Calculated properties

Compound & Symmetry & System & Functional & Remark & Result \\
\hline
InGaZnO4 & P2/m & Li on Zn's site next to Sn on In's site, with its cations ordered, on the In site with 6 O neighbours at a mean 2.19 Å, net spin 1 μB at charge +1 and 0 μB at charge 0, in a metastable form at charge +1 & HSE06 hybrid DFT & the pair isn't bound at some charges; from an extrapolated curve; such values missed their lab check & relaxation energy in charge state +1, from the equilibrium geometry of charge state 0 0.88 eV; electron–phonon coupling strength (Huang–Rhys factor) in charge state +1, from the geometry of charge state 0 26 \\
hafnon (HfSiO₄) & - & substitutional B on the Si site (B_Si), total spin moment of 2 μB in the +1 charge state and 1 μB in the 0 charge state & HSE06 hybrid DFT & the same atoms are lower as another defect; from an extrapolated curve; such values missed their lab check & relaxation energy in charge state +1, from the equilibrium geometry of charge state 0 1.08 eV; electron–phonon coupling strength (Huang–Rhys factor) in charge state +1, from the geometry of charge state 0 31 \\
diamond (C) & - & Tc substitutional (Tc_C), total spin moment of 1 μB in the 0 charge state and 0 μB in the -1 charge state & HISS & such values missed their lab check & relaxation energy in charge state 0, from the equilibrium geometry of charge state -1 0.03 eV; electron–phonon coupling strength (Huang–Rhys factor) in charge state 0, from the geometry of charge state -1 0.31; effective mode energy in charge state 0, one-dimensional 0/-1 configuration coordinate 90 meV; relaxation energy in charge state -1, from the equilibrium geometry of charge state 0 0.03 eV; electron–phonon coupling strength (Huang–Rhys factor) in charge state -1, from the geometry of charge state 0 0.32; effective mode energy in charge state -1, one-dimensional 0/-1 configuration coordinate 92 meV \\
Si₂N₂O & Cmc2₁ & O antisite on the N site (O_N), spin-polarized, total moment 1 μB at charge state 0 and 0 μB at charge state -1, not the lowest-energy structure but a metastable one at charge state -1 & HISS & one charge is never the lowest (negative U); such values missed their lab check & relaxation energy in charge state 0, from the equilibrium geometry of charge state -1 1.54 eV; electron–phonon coupling strength (Huang–Rhys factor) in charge state 0, from the geometry of charge state -1 27; effective mode energy in charge state 0, one-dimensional 0/-1 configuration coordinate 51 meV; relaxation energy in charge state -1, from the equilibrium geometry of charge state 0 1.57 eV; electron–phonon coupling strength (Huang–Rhys factor) in charge state -1, from the geometry of charge state 0 27; effective mode energy in charge state -1, one-dimensional 0/-1 configuration coordinate 54 meV \\
BN & F4̄3m & B self-interstitial (Bᵢ), total spin moment of 0 μB in the +3 charge state and 1 μB in the +2 charge state & HSE06 hybrid DFT & one charge is never the lowest (negative U); such values missed their lab check & relaxation energy in charge state +3, from the equilibrium geometry of charge state +2 2.19 eV \\
Si-I & - & C at an interstitial site (Cᵢ), total spin moment of 0 μB in the 0 charge state and 1 μB in the -1 charge state & HISS & such values missed their lab check & relaxation energy in charge state 0, from the equilibrium geometry of charge state -1 0.18 eV; electron–phonon coupling strength (Huang–Rhys factor) in charge state 0, from the geometry of charge state -1 7.1; effective mode energy in charge state 0, one-dimensional 0/-1 configuration coordinate 25 meV; relaxation energy in charge state -1, from the equilibrium geometry of charge state 0 0.07 eV; electron–phonon coupling strength (Huang–Rhys factor) in charge state -1, from the geometry of charge state 0 3.3; effective mode energy in charge state -1, one-dimensional 0/-1 configuration coordinate 21 meV \\
argutite (GeO₂) & - & substitutional Cu on the Ge site (Cu_Ge), total spin moment of 4 μB in the +1 charge state and 3 μB in the 0 charge state & HSE06 hybrid DFT & from an extrapolated curve; such values missed their lab check & relaxation energy in charge state +1, from the equilibrium geometry of charge state 0 0.97 eV; electron–phonon coupling strength (Huang–Rhys factor) in charge state +1, from the geometry of charge state 0 22 \\
wurtzite AlN & - & substitutional W on the Al site (W_Al), total spin moment of 0 μB in the +3 charge state and 1 μB in the +2 charge state & r2SCAN meta-GGA & such values missed their lab check & relaxation energy in charge state +3, from the equilibrium geometry of charge state +2 0.77 eV; electron–phonon coupling strength (Huang–Rhys factor) in charge state +3, from the geometry of charge state +2 13; effective mode energy in charge state +3, one-dimensional +3/+2 configuration coordinate 50 meV; relaxation energy in charge state +2, from the equilibrium geometry of charge state +3 0.76 eV; electron–phonon coupling strength (Huang–Rhys factor) in charge state +2, from the geometry of charge state +3 13; effective mode energy in charge state +2, one-dimensional +3/+2 configuration coordinate 49 meV \\
rutile SnO2 & P42/mnm & Sc on Sn's site, net spin 1 μB at charge 0 and 0 μB at charge -1 & HISS & such values missed their lab check & relaxation energy in charge state 0, from the equilibrium geometry of charge state -1 1.34 eV; electron–phonon coupling strength (Huang–Rhys factor) in charge state 0, from the geometry of charge state -1 40; effective mode energy in charge state 0, one-dimensional 0/-1 configuration coordinate 29 meV; relaxation energy in charge state -1, from the equilibrium geometry of charge state 0 1.46 eV; electron–phonon coupling strength (Huang–Rhys factor) in charge state -1, from the geometry of charge state 0 40; effective mode energy in charge state -1, one-dimensional 0/-1 configuration coordinate 32 meV \\
ordered Ge₀.₂₅Si₀.₇₅ & P4̄m2 & substitutional Ta on the Si site (Ta_Si), ordered alloy, Wyckoff position 2g with 2 Si and 2 Ge neighbors at an average distance of 2.38 Å & DD-RSH-CAM & a charge may not be stable; unreliable, as a larger cell changes the relaxation energy greatly; this method missed its lab check on levels & Franck–Condon relaxation energy on hole trapping by the 0 charge state 0.26 eV \\
wurtzite GaN & - & complex formed by F at an interstitial site and substitutional Sc on the Ga site (Fᵢ–Sc_Ga), total spin moment of 1 μB in the 0 charge state and 0 μB in the -1 charge state & HISS & one charge is never the lowest (negative U); such values missed their lab check & relaxation energy in charge state -1, from the equilibrium geometry of charge state 0 2.12 eV \\
4H-SiC & P6₃mc & complex formed by a vacancy on the C sublattice and substitutional Al on the Si site (V_C–Al_Si), C on h and Si on k, m = 0 μB at charge +1, m = 1 μB at charge 0, q = +1 in a metastable configuration & HISS & such values missed their lab check & relaxation energy in charge state +1, from the equilibrium geometry of charge state 0 0.53 eV; electron–phonon coupling strength (Huang–Rhys factor) in charge state +1, from the geometry of charge state 0 11; effective mode energy in charge state +1, one-dimensional +1/0 configuration coordinate 45 meV; relaxation energy in charge state 0, from the equilibrium geometry of charge state +1 0.47 eV; electron–phonon coupling strength (Huang–Rhys factor) in charge state 0, from the geometry of charge state +1 9.6; effective mode energy in charge state 0, one-dimensional +1/0 configuration coordinate 43 meV \\
β-Si₃N₄ & P6₃/m & substitutional C on the Si site (C_Si), total spin moment of 1 μB in the -3 charge state and 0 μB in the -4 charge state & HISS & one charge is never the lowest (negative U); it has rearranged away from the named sites; the same atoms are lower as another defect; an unsure charge correction; such values missed their lab check & relaxation energy in charge state -3, from the equilibrium geometry of charge state -4 2.38 eV; electron–phonon coupling strength (Huang–Rhys factor) in charge state -3, from the geometry of charge state -4 50; effective mode energy in charge state -3, one-dimensional -3/-4 configuration coordinate 45 meV; relaxation energy in charge state -4, from the equilibrium geometry of charge state -3 1.91 eV; electron–phonon coupling strength (Huang–Rhys factor) in charge state -4, from the geometry of charge state -3 33; effective mode energy in charge state -4, one-dimensional -3/-4 configuration coordinate 55 meV \\
cubic BP & - & substitutional Rh on the B site (Rh_B) & DD-RSH-CAM & not converged with the cell's size; unreliable, as a larger cell changes the relaxation energy greatly & structural relaxation energy after a defect of charge +1 captures an electron 0.34 eV; mean phonon energy Eph for capture of an electron by the +1 charge state 39 meV \\
zinc-blende GaP & F-43m & Sb on Ga's site, net spin 1 μB at charge +1 and 0 μB at charge 0 & DD-r2SCAN & such values missed their lab check & relaxation energy in charge state +1, from the equilibrium geometry of charge state 0 0.28 eV; electron–phonon coupling strength (Huang–Rhys factor) in charge state +1, from the geometry of charge state 0 28; effective mode energy in charge state +1, one-dimensional +1/0 configuration coordinate 9 meV; relaxation energy in charge state 0, from the equilibrium geometry of charge state +1 0.22 eV; electron–phonon coupling strength (Huang–Rhys factor) in charge state 0, from the geometry of charge state +1 17; effective mode energy in charge state 0, one-dimensional +1/0 configuration coordinate 12 meV \\
monoclinic HfO₂ & - & complex formed by substitutional Lu on the Hf site and substitutional Lu on the Hf site (Lu_Hf–Lu_Hf), spin-polarized, total moment 0 μB at charge state 0 and 1 μB at charge state -1, not the lowest-energy structure but a metastable one at charge state -1 & HSE06 hybrid DFT & one charge is never the lowest (negative U); such values missed their lab check & relaxation energy in charge state -1, from the equilibrium geometry of charge state 0 4.22 eV \\
diamond-cubic Ge & Fd-3m & B on Ge's site next to a vacancy of Ge, net spin 0 μB at charge -1 and 1 μB at charge -2 & HISS & the spin is unsure; the pair isn't bound at some charges; such values missed their lab check & relaxation energy in charge state -1, from the equilibrium geometry of charge state -2 0.09 eV; electron–phonon coupling strength (Huang–Rhys factor) in charge state -1, from the geometry of charge state -2 9.3; effective mode energy in charge state -1, one-dimensional -1/-2 configuration coordinate 10 meV; relaxation energy in charge state -2, from the equilibrium geometry of charge state -1 0.12 eV; electron–phonon coupling strength (Huang–Rhys factor) in charge state -2, from the geometry of charge state -1 11; effective mode energy in charge state -2, one-dimensional -1/-2 configuration coordinate 11 meV \\
rutile TiO₂ & P4₂/mnm & substitutional W on the Ti site (W_Ti), total spin moment of 1 μB in the +1 charge state and 2 μB in the 0 charge state & DD-r2SCAN & depends on the cell's size; from an extrapolated curve; such values missed their lab check & relaxation energy in charge state 0, from the equilibrium geometry of charge state +1 0.77 eV; electron–phonon coupling strength (Huang–Rhys factor) in charge state 0, from the geometry of charge state +1 16 \\
zincite (ZnO) & - & complex formed by H at an interstitial site and substitutional In on the Zn site (Hᵢ–In_Zn), spin-polarized, total moment 1 μB at charge state +1 and 0 μB at charge state 0, not the lowest-energy structure but a metastable one at charge state +1 & r2SCAN meta-GGA & one charge is never the lowest (negative U); the pair isn't bound at some charges; such values missed their lab check & relaxation energy in charge state +1, from the equilibrium geometry of charge state 0 0.57 eV; electron–phonon coupling strength (Huang–Rhys factor) in charge state +1, from the geometry of charge state 0 18; effective mode energy in charge state +1, one-dimensional +1/0 configuration coordinate 24 meV; relaxation energy in charge state 0, from the equilibrium geometry of charge state +1 0.71 eV; electron–phonon coupling strength (Huang–Rhys factor) in charge state 0, from the geometry of charge state +1 18; effective mode energy in charge state 0, one-dimensional +1/0 configuration coordinate 33 meV \\
β-Ga₂O₃ & - & complex formed by a vacancy on the O sublattice and substitutional Al on the Ga site (V_O–Al_Ga), with the O site 3-coordinated by Ga (⟨d⟩ = 1.91 Å) and the Ga site 6-coordinated by O (⟨d⟩ = 2.00 Å), net spin moment 0 μ_B at q = +2, 1 μ_B at q = +1, q = +2 metastable & DD-r2SCAN & one charge is never the lowest (negative U); the pair isn't bound at some charges; such values missed their lab check & relaxation energy in charge state +2, from the equilibrium geometry of charge state +1 1.94 eV \\
α-quartz SiO2 & P3221 & C on O's site next to interstitial K, net spin 2 μB at charge +1 and 1 μB at charge 0, in a metastable form at charge +1 & r2SCAN meta-GGA & such values missed their lab check & relaxation energy in charge state 0, from the equilibrium geometry of charge state +1 1.27 eV \\
hexagonal La₂O₃ & P3̄m1 & substitutional C on the La site (C_La), spin-polarized, total moment 0 μB at charge state -1 and 1 μB at charge state -2, not the lowest-energy structure but a metastable one at charge state -1 & r2SCAN meta-GGA & it has rearranged away from the named sites; one charge is never the lowest (negative U); the same atoms are lower as another defect; such values missed their lab check & relaxation energy in charge state -1, from the equilibrium geometry of charge state -2 1.24 eV; electron–phonon coupling strength (Huang–Rhys factor) in charge state -1, from the geometry of charge state -2 36; effective mode energy in charge state -1, one-dimensional -1/-2 configuration coordinate 30 meV; effective mode energy in charge state -2, one-dimensional -1/-2 configuration coordinate 29 meV \\
α-Al₂O₃ & R3̄c & substitutional F on the O site (F_O), total spin moment of 0 μB in the +1 charge state and 1 μB in the 0 charge state & r2SCAN meta-GGA & one charge is never the lowest (negative U); one charge would lose its carrier to a band; from an extrapolated curve; such values missed their lab check & relaxation energy in charge state 0, from the equilibrium geometry of charge state +1 2.08 eV; electron–phonon coupling strength (Huang–Rhys factor) in charge state 0, from the geometry of charge state +1 40 \\
zinc-blende Si₀.₅Ge₀.₅ & - & complex formed by a vacancy on the Ge sublattice and substitutional Ga on the Si site (V_Ge–Ga_Si), chemically ordered alloy, total spin moment of 1 μ_B in the 0 charge state and 2 μ_B in the -1 charge state & HSE06 hybrid DFT & the same atoms are lower as another defect; the spin is unsure; such values missed their lab check & relaxation energy in charge state 0, from the equilibrium geometry of charge state -1 0.13 eV; electron–phonon coupling strength (Huang–Rhys factor) in charge state 0, from the geometry of charge state -1 16; effective mode energy in charge state 0, one-dimensional 0/-1 configuration coordinate 8 meV; relaxation energy in charge state -1, from the equilibrium geometry of charge state 0 0.21 eV; electron–phonon coupling strength (Huang–Rhys factor) in charge state -1, from the geometry of charge state 0 20; effective mode energy in charge state -1, one-dimensional 0/-1 configuration coordinate 11 meV \\